compound	theory	result
1.2 nm HfO2 film on 0.5 nm SiO2 with a top electrode of TiN and 3 C in the oxygen atomic layer	PBEsol	work of separation 8.79 J/m²
TiC on a 1.8 nm/0.7 nm HfO2/SiO2 gate dielectric (3 O-plane N, 4 contact-plane Hf)	PBEsol	work of separation 8.50 J/m²
CoSi2–Si junction (type B, boron fraction 1/3 in atomic layer 0, doping density N = 1.95 × 10²⁰ cm⁻³)	PBEsol	work of separation 3.22 J/m²; Fermi level's depth in the slab's own bands 0.00 eV
2.5 nm HfO2 film on 0.4 nm SiO2 with a top electrode of NbN and 3 N in the oxygen atomic layer	PBEsol rigid separation	work of separation 7.84 J/m²
type-B NiSi2/Si interface with 1/3 ML P in plane 0 and a doping concentration of 3 × 10²⁰ cm⁻³	PBEsol	work of separation 2.57 J/m²; Fermi level's depth in the slab's own bands 0.00 eV
1.8 nm HfO2 film on 0.7 nm SiO2 with a top electrode of TaC and 3 N in the oxygen atomic layer	PBEsol rigid separation	work of separation 7.13 J/m²
Zr3Si5/Si interface with 3/3 ML Al in plane 1 and a doping concentration of 3 × 10²⁰ cm⁻³	PBE	work of separation 2.09 J/m²
S-doped Cu Σ5(210) grain boundary	PBE	work of separation 1.82 J/m²; segregation energy -1.24 eV per solute; segregation energy of the least bound solute -1.24 eV; boundary expansion 0.794 Å